We ran DFT (r2SCAN) on Ba8In3 [P-1] and found that its states at the Fermi level per eV per atom of its element (Ba 5d) is 0.36, its states at the Fermi level per eV per atom of its element (In 5s) is 0.014 and its states at the Fermi level per eV per atom of its element (In 5p) is 0.32.

When V3Rh6Ga [P21/m] is calculated with DFT (r2SCAN), the states at the Fermi level per eV per atom of its element (V 3d) is 0.63, the states at the Fermi level per eV per atom of its element (Rh 4d) is 0.49, the states at the Fermi level per eV per atom of its element (Ga 4s) is 0.015 and the states at the Fermi level per eV per atom of its element (Ga 4p) is 0.14.

When Mg2Ga6Ge [Immm] is calculated with DFT (r2SCAN), the states at the Fermi level per eV per atom of its element (Ga 4s) is 0.11, the states at the Fermi level per eV per atom of its element (Ga 4p) is 0.26, the states at the Fermi level per eV per atom of its element (Ge 4s) is 0.067 and the states at the Fermi level per eV per atom of its element (Ge 4p) is 0.33.

When Y4Cu2ZnAl [R-3m] is calculated with DFT (r2SCAN), the states at the Fermi level per eV per atom of its element (Y 4d) is 0.84, the states at the Fermi level per eV per atom of its element (Cu 3d) is 0.15, the states at the Fermi level per eV per atom of its element (Zn 3d) is 0.010 and the states at the Fermi level per eV per atom of its element (Al 3p) is 0.60.